Calculated properties

[DFT-r2SCAN] ferroelectric LiNbO3, gallium atom occupying a niobium lattice site: Q_Bader(Ga), q = +4 = 1.96 e, Q_Bader(Ga), q = +3 = 1.99 e, Q_Bader(Ga), q = +2 = 2.03 e, Q_Bader(Ga), q = -2 = 2.04 e
[DFT-r2SCAN] HfZrO4 [Cmmm, No. 65], gallium atom occupying a hafnium lattice site (remark: this charge state isn't settled): Q_Bader(Ga), q = +2 = 2.02 e, Q_Bader(Ga), q = -1 = 2.02 e, Q_Bader(Ga), q = -2 = 1.87 e, Q_Bader(Ga), q = -3 = 1.04 e
[r²SCAN+rVV10] amorphous GaF3, top Ga atom (originally bonded to 5 F) carrying 1 Cl (the surface has 1 F fewer), 1.39 nm² cell (remark: one site of one small amorphous model): net Bader charge on the Ga atom = 2.02 e, displacement of the Ga atom toward the vacuum = 0.04 Å, d_min(Ga–surface) = 1.83 Å, Nb(Ga–surface), remaining = 4
[r²SCAN+rVV10] GaN(0001), with three Cl for every four top Ga atoms, top Ga atom (originally bonded to 3 N and 2 Cl) carrying 2 hfac (the surface has 2 Cl fewer), 1.05 nm² surface cell (remark: a state may be metastable; crowded by its periodic images; the polar slab has an unscreened field): net Bader charge on the Ga atom = 1.98 e, total Bader charge on the ligands = -1.39 e, displacement of the Ga atom toward the vacuum = 3.75 Å, d_min(Ga–surface) = 2.39 Å, Nb(Ga–surface), remaining = 2
[r²SCAN+rVV10] F-terminated β-Ga2O3(010) (11.6 F/nm²), top Ga atom (originally bonded to 3 F and 2 O) carrying 1 H (the surface has 1 F fewer), 1.37 nm² surface cell (remark: a state may be metastable; the surface is metastable, as it has a lower form): net Bader charge on the Ga atom = 1.68 e, displacement of the Ga atom toward the vacuum = 0.09 Å, d_min(Ga–surface) = 1.84 Å, Nb(Ga–surface), remaining = 3
[DFT-r2SCAN] InAl7N8 [Cm, No. 8], gallium atom occupying an indium lattice site, ordered phase of the alloy: Q_Bader(Ga), q = 0 = 1.66 e
[DFT-r2SCAN] wurtzite AlN, gallium atom occupying an aluminum lattice site: Q_Bader(Ga), q = 0 = 1.65 e